Computed values

clean c-TaN(100) with a distorted structure, surface Ta atom (bonded to 5 N, and to N of the adsorbate; 0.5 Å below the adsorbate-free surface's top heavy atom; one of 3 alike) beside intact adsorbed Hf(NEtMe)4, θ = 0.65 nm⁻² / r²SCAN ΔSCF on r²SCAN+rVV10 geometries (remark: its lab check passed, but had no case like this; the thin slab distorts; the surface is metastable, as it has a lower form; the slab is probably too thin, so it may be 0.4 eV off) / Ta 4f7/2 chemical shift referenced to the substrate's own Ta 4f7/2 line -0.05 eV / initial-state component of the Ta 4f7/2 binding energy shift with respect to the substrate line -0.14 eV / final-state contribution to the Ta 4f7/2 core-level shift relative to the substrate peak 0.09 eV